First-principles data

formula & case & method & remark & bond strength (BDE, 0 K) [eV] \\
\hline
MoO$_{2}$Cl → MoO$_{2}$ + Cl (gas phase) & - & CCSD(T)//ωB97X-D3(BJ) & not checked against measurements; some of this molecule's thresholds have a large triples correction & 4.60 \\
gas-phase dissociation SiH2(OMe2) → SiH2 + Me2O & - & r2SCAN-D4//ωB97X-D3(BJ) & not checked against measurements & 0.91 \\
gas-phase dissociation SnMe2 → SnMe + CH3 & - & r2SCAN-D4//ωB97X-D3(BJ) & not checked against measurements & 2.16 \\
gas-phase dissociation ReO3Me → ReO2Me + O & - & B2GP-PLYP-D3(BJ)//ωB97X-D3(BJ) & not checked against measurements & 6.75 \\
MnBr(CO) + CO dissociation channel of the isolated MnBr(CO)$_{2}$ molecule & - & CCSD(T)//ωB97X-D3(BJ) & not checked against measurements; spin-contaminated & 0.66 \\
dissociation of TiI3 into TiI2 and I in the gas phase & - & CCSD(T)//ωB97X-D3(BJ) & not checked against measurements; some of this molecule's thresholds have a large triples correction & 2.93 \\
the gas-phase dissociation MoCpH(CO)2 → MoH(CO)2 + Cp & - & PBE0-D3(BJ)//ωB97X-D3(BJ) & not checked against measurements; a ground state's spin is unsure & 4.24 \\
reaction B(PH$_{3}$)(g) → B(g) + PH$_{3}$(g) & - & CCSD(T)//ωB97X-D3(BJ) & not checked against measurements; a ground state's spin is unsure & 0.38 \\
the gas-phase dissociation InCl(NMe3) → In(NMe3) + Cl & - & r2SCAN-D4//ωB97X-D3(BJ) & not checked against measurements & 4.61 \\
gas-phase dissociation Ir(acac)(CO)2 → Ir(acac)(CO) + CO & acac: acetylacetonato & PBE0-D3(BJ)//ωB97X-D3(BJ) & not checked against measurements & 3.12 \\
the gas-phase dissociation CoBr(CO) → CoBr + CO & - & CCSD(T)//ωB97X-D3(BJ) & not checked against measurements & 1.89 \\
the gas-phase dissociation Zn(SH)2 → Zn(SH) + SH & - & ωB97M-V//ωB97X-D3(BJ) & not checked against measurements & 3.59 \\
gas-phase dissociation InH3(py) → InH3 + pyridine & py: pyridine & PBE0-D3(BJ)//ωB97X-D3(BJ) & not checked against measurements & 0.81 \\
gas-phase dissociation MgH(vinyl) → MgH + C2H3 & - & CCSD(T)//ωB97X-D3(BJ) & not checked against measurements & 3.10 \\
SiH$_{2}$F$_{2}$ → SiHF$_{2}$ + H (gas phase) & - & PBE0-D3(BJ)//ωB97X-D3(BJ) & not checked against measurements & 3.86 \\
gas-phase dissociation GeCl3(dmae) → GeCl3 + dmae & dmae: 2-dimethylaminoethoxo & B2GP-PLYP-D3(BJ)//ωB97X-D3(BJ) & not checked against measurements & 3.98 \\